DFT results

| Crystal | Symmetry | System | Theory | Remark | Result | expt. |
|---|---|---|---|---|---|---|
| BiZn<sub>4</sub>CsAs<sub>2</sub> | P4/mmm | under uniaxial strain of -2% in the [001] direction | DFT (PBEsol) | - | cell volume per atom 24 Å^3/atom | - |
| rhombohedral MgTi<sub>2</sub>C | R3m | - | DFT (PBEsol) | - | E<sub>f</sub> -0.5 eV/atom | - |
| tetragonal Zr<sub>5</sub>Ag | P4/mmm | - | PET-MAD-S 1.6 (machine-learned potential) | without LO-TO splitting | maximum zone-center phonon frequency (no LO-TO splitting) 166 cm^-1 | - |
| rhombohedral ScInN<sub>2</sub> | R-3m | - | DFT (PBEsol) | - | cell volume per atom 12 Å^3/atom | - |
| tetragonal Ag<sub>3</sub>BiS<sub>4</sub> | I-42m | - | DFT-LDA | - | DOS near E<sub>F</sub> (about ±0.2 eV) 0.525 states/eV per atom | - |
| rhombohedral LaCuSi<sub>2</sub> | R-3m | - | AM05 | - | theoretical VBM–CBM gap 0.0 eV | - |
| rhombohedral Al<sub>5</sub>P<sub>3</sub>AsSb | R3m | - | PET-OMat-S (machine-learned potential) | - | cell volume per atom 23 Å^3/atom | - |
| cubic In<sub>2</sub>MnZnF<sub>6</sub> | Fm-3m | - | LDA+U | - | total magnetic moment per atom 0.5 μB/atom | - |
| monoclinic In<sub>2</sub>BiSbS<sub>2</sub> | Cm | under uniaxial strain of -2% in the [010] direction | r2SCAN+D3(BJ) | - | length of lattice vector a 12.27 Å; b-axis lattice constant 3.956 Å; unit-cell parameter c 7.915 Å; density 5.835 g/cc; average nearest-neighbor distance 2.637 Å; shortest In–neighbor distance in the first coordination shell 2.547 Å | - |
| Cs2SnI3Br | I4mm | - | GAM | - | electron effective mass m* 0.18 m0 | - |
| ScCo4Zn | F-43m | +1.5% uniaxial strain along [111] | DFT (PBEsol) | - | total magnetic moment per atom 0.7 μB/atom | - |
| rhombohedral Sn<sub>3</sub>SSe<sub>5</sub> | R3 | +1.2% shear deformation between [1-100] and [11-20] | r2SCAN+D3(BJ) | - | strain-induced change in total energy 0.486 meV/atom; τ<sub>shear</sub> 0.504 GPa | - |
| rhombohedral In<sub>3</sub>Al<sub>2</sub>As<sub>3</sub>Sb<sub>2</sub> | R3m | - | r2SCAN-L | - | theoretical VBM–CBM gap 0.0 eV | - |
| BaSrN2Cl | P-1 | - | DFT (r2SCAN) | - | cell volume per atom 22 Å^3/atom | - |
| NaAg3TiSe4 | P-43m | - | DFT (r2SCAN) | - | static k value 8 | - |
| 1T-vanadium(IV) sulfide | P-3m1 | uniaxial strain ∥ [11-20]: +2.4%, transverse dimensions constant | DFT (r2SCAN) | - | DOS near E<sub>F</sub> (about ±0.2 eV) 0.338 states/eV per atom; mean magnitude of the group velocity on the Fermi surface 1.390 10⁵ m/s; spin polarisation of the electronic states near the Fermi level 89.61 %; largest local spin magnetic moment μ<sub>spin</sub> 1.133 Bohr magnetons | - |
| orthorhombic SrCu<sub>2</sub>O<sub>4</sub> | Pmna | - | hybrid DFT (HSE06) | - | theoretical minimum direct energy gap 2.434 eV | - |
| rhombohedral InGaSSe<sub>2</sub> | R3m | - | DFT (r2SCAN) | doubtful | direction-averaged optical dielectric constant 6.683; polarization-averaged long-wavelength refractive index 2.585 | - |
| trigonal Rh<sub>2</sub>In<sub>2</sub>Sn | P-3m1 | - | DFT (PBEsol) | - | minimum optical phonon frequency ω<sub>min</sub> at the Γ point (imaginary modes negative) 110.1 cm^-1 | - |
| titanium(IV) oxide-II | - | -1.5% biaxial strain parallel to (001), zero out-of-plane strain | DFT (r2SCAN) | - | average nearest-neighbor distance 1.859 Å; shortest Ti–neighbor distance in the first coordination shell 1.859 Å; maximum distance from Ti to its first-shell neighbors 2.058 Å | - |
| Bi2Ti4O11 | C2/m | - | hybrid DFT (HSE06) | - | theoretical VBM–CBM gap 3.6 eV | Bi2Ti4O11 (monoclinic, C2/c): optical gap 3.24 eV (powder, UV-Vis diffuse reflectance) |
| KAg2PO4 | I-42m | - | DFT-LDA | - | electron effective mass m* 0.40 m0 | - |
| monoclinic TaNbW<sub>2</sub>C<sub>2</sub> | Pm | - | SG4 | - | cell volume per atom 13 Å^3/atom | - |
| Ag5Al | P-62m | - | DFT (PBEsol) | - | c-axis resistivity–mean free path product 8.674 10⁻¹⁶ Ω m² | - |